Calculated properties

Compound	Space group	Functional	Debye temperature derived from elastic moduli [K]
Cs₂NaP	P6₃/mmc	r²SCAN	136.1
BaYAlO₄	I4mm	r²SCAN	512.5